DFT results

[PET-OMat-S (machine-learned potential)] chalcopyrite copper indium diselenide (I-42d), +2.4% (110) biaxial strain: lowest ω_opt(Γ) (< 0 if imaginary) = 55.39 1/cm
[HSE] Sc2C (P-3m1), +0.5% biaxial strain in the (0001) plane: lowest ω_opt(Γ) (< 0 if imaginary) = 202.4 1/cm
[GGA-PBEsol] Rb4Li2BiSb (Amm2), -3% uniaxial strain along [001]: lowest ω_opt(Γ) (< 0 if imaginary) = 41.13 1/cm
[r²SCAN] In5Al2As5Bi2 (R3m): lowest ω_opt(Γ) (< 0 if imaginary) = 18.67 1/cm
[r²SCAN] barium nickelate (P6_3mc), +0.8% uniaxial deformation along [1-100]: lowest ω_opt(Γ) (< 0 if imaginary) = 30.80 1/cm, orientationally averaged electronic relative permittivity ε_r,∞ = 5.538, orientationally averaged refractive index in the long-wavelength limit = 2.353
[GGA-PBEsol] Ga5PSb4 (I-4): lowest ω_opt(Γ) (< 0 if imaginary) = 68.28 1/cm, κ_l,avg (300 K) = 15.20 W/(m·K), in-plane (⊥ c) lattice thermal conductivity at 300 K = 15.29 W/(m·K), c-axis component of the lattice thermal conductivity tensor at 300 K = 15.02 W/(m·K), isotropic average of the lattice thermal conductivity tensor at 300 K in the absence of isotopic disorder = 15.40 W/(m·K)
[PET-OMAD-S+D3(BJ) (machine-learned potential)] BeHg2Zn2Se5 (I-4m2), -1.2% uniaxial strain along [100]: lowest ω_opt(Γ) (< 0 if imaginary) = 23.31 1/cm
[PET-OMat-S (machine-learned potential)] Sn5Ge4C3 (Cm): lowest ω_opt(Γ) (< 0 if imaginary) = 34.93 1/cm
[PET-OMat-S (machine-learned potential)] Ru2GeAl (P4/mmm): lowest ω_opt(Γ) (< 0 if imaginary) = 89.86 1/cm
[r²SCAN] Pb4CdSTe4 (R-3m), +0.8% (0001) biaxial strain: lowest ω_opt(Γ) (< 0 if imaginary) = 16.02 1/cm
[r²SCAN] Cs2PdO2 (Cmc2_1): lowest ω_opt(Γ) (< 0 if imaginary) = 16.70 1/cm
[PET-OMat-S+D3(BJ) (machine-learned potential)] In3AlP3As (Cm), lattice fixed to that of In3AlP3Sb: lowest ω_opt(Γ) (< 0 if imaginary) = 49.93 1/cm
[GGA-PBEsol] ScY2AlN4 (P2/m): lowest ω_opt(Γ) (< 0 if imaginary) = 48.87 1/cm
[r²SCAN] Mg3Zn2S3Se2 (R3m), on the lattice of Cd3Zn2S3Se2: lowest ω_opt(Γ) (< 0 if imaginary) = 37.31 1/cm, orientationally averaged electronic relative permittivity ε_r,∞ = 4.696, orientationally averaged refractive index in the long-wavelength limit = 2.167, birefringence (n_e − n_o) = -0.069
[vdW-DF2] SrCa3S4 (P4/mmm), -1.5% uniaxial strain along [110]: lowest ω_opt(Γ) (< 0 if imaginary) = 73.37 1/cm
[GGA-PBEsol] YRu2In2C (P4/mmm): lowest ω_opt(Γ) (< 0 if imaginary) = -48.16 1/cm